{"compound": "YNiGa", "space_group": "Pnma", "method": "r²SCAN+rVV10", "net magnetization [μB/atom]": 0.00}
{"compound": "PbTiS2", "space_group": "#166", "method": "r2SCAN", "remark": "the magnetic order is undecided", "net magnetization [μB/atom]": 0.12}
{"compound": "barium monoferrite (BaFe2S4)", "method": "r2SCAN", "net magnetization [μB/atom]": 0.00}
{"compound": "LiNi2O4", "space_group": "#74", "method": "r²SCAN+U", "net magnetization [μB/atom]": 0.14}
{"compound": "NiInSb", "space_group": "#216", "method": "LDA", "net magnetization [μB/atom]": 0.00}
{"compound": "NaAcS2", "space_group": "R-3m", "method": "HSE06", "net magnetization [μB/atom]": 0.00}
{"compound": "magnesite (MgCO3)", "space_group": "R-3c", "method": "HSE06", "net magnetization [μB/atom]": 0.00}
{"compound": "RhSb", "space_group": "Pnma", "method": "r2SCAN", "net magnetization [μB/atom]": 0.00}
{"compound": "CsTe4", "space_group": "#14", "method": "HSEsol", "net magnetization [μB/atom]": 0.00}
{"compound": "Zr2O", "space_group": "#149", "method": "r2SCAN", "net magnetization [μB/atom]": 0.00}
{"compound": "Ba3NiO4", "space_group": "R-3", "method": "HSE06", "remark": "the magnetic order is undecided", "net magnetization [μB/atom]": 0.25}
{"compound": "ScBr", "space_group": "#166", "method": "r²SCAN+rVV10", "remark": "the magnetic order is undecided", "net magnetization [μB/atom]": 0.42}
{"compound": "Fe5(PO4)4", "space_group": "P-1", "method": "r2SCAN", "net magnetization [μB/atom]": 0.00}
{"compound": "ErFeIr", "space_group": "Imma", "method": "r2SCAN", "remark": "4f moments left out", "net magnetization [μB/atom]": 0.90}
{"compound": "MgZnSe2", "space_group": "#31", "method": "HSE06", "net magnetization [μB/atom]": 0.00}
{"compound": "LiCu8", "space_group": "P-1", "method": "r²SCAN+rVV10", "net magnetization [μB/atom]": 0.00}
{"compound": "Fe2C", "space_group": "Pnnm", "method": "r²SCAN+rVV10", "net magnetization [μB/atom]": 1.27, "measured": "Fe2C (χ, C2/c): saturation moment per atom = 1.17 μB"}
{"compound": "monoclinic Cu2GeS3", "method": "r2SCAN", "net magnetization [μB/atom]": 0.00}
{"compound": "Mn3Au5", "space_group": "#12", "method": "r2SCAN", "net magnetization [μB/atom]": 0.00}
{"compound": "Ga2GeS", "space_group": "#122", "method": "r²SCAN+rVV10", "net magnetization [μB/atom]": 0.00}
{"compound": "Cu2ZnSiSeS3", "space_group": "#8", "method": "HSE06", "net magnetization [μB/atom]": 0.00}
{"compound": "tetragonal TlSe", "method": "r²SCAN+rVV10", "net magnetization [μB/atom]": 0.00}
{"compound": "BiNiIO6", "space_group": "#163", "method": "r²SCAN+U", "net magnetization [μB/atom]": 0.00}
{"compound": "Mg2VRh5B2", "space_group": "P4/mbm", "method": "PBEsol", "remark": "the magnetic order is undecided", "net magnetization [μB/atom]": 0.00}
{"compound": "GaSiP", "space_group": "Imm2", "method": "r²SCAN+rVV10", "net magnetization [μB/atom]": 0.00}
{"compound": "HfNi2B2", "space_group": "#15", "method": "r2SCAN", "net magnetization [μB/atom]": 0.00}
{"compound": "Sn2Te", "space_group": "#63", "method": "optB86b-vdW", "net magnetization [μB/atom]": 0.00}
{"compound": "BiCuTe2", "space_group": "#156", "method": "r2SCAN", "net magnetization [μB/atom]": 0.00}
{"compound": "Mg2Sc3CrS8", "space_group": "R-3m", "method": "r2SCAN", "net magnetization [μB/atom]": 0.00}
{"compound": "LiNb3O8", "space_group": "#14", "method": "HSE06", "net magnetization [μB/atom]": 0.00}
{"compound": "CrZrO4", "space_group": "#141", "method": "r²SCAN+U", "net magnetization [μB/atom]": 0.33}
{"compound": "Pt2Te", "space_group": "#225", "method": "r²SCAN+rVV10", "net magnetization [μB/atom]": 0.00}